Simulation summary

When substitutional Bi on the Pb site in Pb2ZrTiO6 (space group R3m) (lattice site of multiplicity 3 and Wyckoff letter a, bonded to 9 O, bond lengths averaging 2.77 Å) is calculated with DD-RSH-CAM (remark: this charge state isn't settled), the r_min(Bi–O), charge state q = +3 is 2.14 Å, the displacement of Bi from the lattice site in charge state +3 is 0.25 Å, the r_min(Bi–O), charge state q = +1 is 2.14 Å, the displacement of Bi from the lattice site in charge state +1 is 0.30 Å, the r_min(Bi–O), charge state q = 0 is 2.17 Å and the displacement of Bi from the lattice site in charge state 0 is 0.47 Å.

When Bi on Zr's site in monoclinic ZrO2 (space group P21/c) is calculated with DD-RSH-CAM, the r_min(Bi–O), charge state q = +1 is 2.05 Å, the displacement of Bi from the lattice site in charge state +1 is 0.04 Å, the r_min(Bi–O), charge state q = -1 is 2.16 Å and the displacement of Bi from the lattice site in charge state -1 is 0.09 Å.

When substitutional Bi on the Si site in sinoite (Si2ON2) is calculated with DD-RSH-CAM, the r_min(Bi–O), charge state q = +1 is 1.94 Å, the displacement of Bi from the lattice site in charge state +1 is 0.15 Å, the r_min(Bi–N), charge state q = 0 is 2.07 Å, the displacement of Bi from the lattice site in charge state 0 is 0.40 Å, the r_min(Bi–N), charge state q = -1 is 2.12 Å and the displacement of Bi from the lattice site in charge state -1 is 0.64 Å.

When substitutional Bi on the Hf site in ordered Hf0.5Zr0.5O2 (space group Cmmm) is calculated with DD-RSH-CAM, the r_min(Bi–O), charge state q = +1 is 2.07 Å, the displacement of Bi from the lattice site in charge state +1 is 0.00 Å, the r_min(Bi–O), charge state q = -1 is 2.26 Å and the displacement of Bi from the lattice site in charge state -1 is 0.00 Å.

We ran DD-RSH-CAM on substitutional Bi on the Ta site in B-Ta2O5 (space group C2/c) and found that its r_min(Bi–O), charge state q = -2 is 2.10 Å and its displacement of Bi from the lattice site in charge state -2 is 0.15 Å.

We ran HSE06 on Bi on Sn's site in alpha-SnO (space group P4/nmm) and found that its r_min(Bi–O), charge state q = +1 is 2.20 Å and its displacement of Bi from the lattice site in charge state +1 is 0.01 Å.

We ran DD-RSH-CAM on substitutional Bi on the Pb site in tetragonal PbTiO3 and found that its r_min(Bi–O), charge state q = +1 is 2.24 Å, its displacement of Bi from the lattice site in charge state +1 is 0.20 Å, its r_min(Bi–O), charge state q = 0 is 2.23 Å and its displacement of Bi from the lattice site in charge state 0 is 0.20 Å.

We ran HSE06 on Bi on Cu's site in Cu2O (space group Pn-3m) and found that its r_min(Bi–O), charge state q = +2 is 2.26 Å, its displacement of Bi from the lattice site in charge state +2 is 0.03 Å, its r_min(Bi–O), charge state q = +1 is 2.27 Å, its displacement of Bi from the lattice site in charge state +1 is 0.01 Å, its r_min(Bi–O), charge state q = 0 is 2.32 Å and its displacement of Bi from the lattice site in charge state 0 is 0.00 Å.

When substitutional Bi on the Zn site in ZnInGaO4 (space group R3m) is calculated with HSE06, the r_min(Bi–O), charge state q = +3 is 2.00 Å, the displacement of Bi from the lattice site in charge state +3 is 0.08 Å, the r_min(Bi–O), charge state q = +2 is 2.10 Å, the displacement of Bi from the lattice site in charge state +2 is 0.01 Å, the r_min(Bi–O), charge state q = +1 is 2.19 Å and the displacement of Bi from the lattice site in charge state +1 is 0.03 Å.

When Bi on Zr's site in ZrSiO4 (space group I41/amd) is calculated with HSE06, the r_min(Bi–O), charge state q = +1 is 2.13 Å, the displacement of Bi from the lattice site in charge state +1 is 0.00 Å, the r_min(Bi–O), charge state q = -1 is 2.28 Å and the displacement of Bi from the lattice site in charge state -1 is 0.00 Å.

We ran r²SCAN on substitutional Bi on the Al site in alpha-Al2O3 (space group R-3c) and found that its r_min(Bi–O), charge state q = +2 is 2.01 Å, its displacement of Bi from the lattice site in charge state +2 is 0.08 Å, its r_min(Bi–O), charge state q = +1 is 2.07 Å, its displacement of Bi from the lattice site in charge state +1 is 0.25 Å, its r_min(Bi–O), charge state q = -1 is 2.12 Å and its displacement of Bi from the lattice site in charge state -1 is 0.58 Å.

When substitutional Bi on the Hf site in monoclinic HfO2 is calculated with r²SCAN, the r_min(Bi–O), charge state q = +1 is 2.09 Å and the displacement of Bi from the lattice site in charge state +1 is 0.03 Å.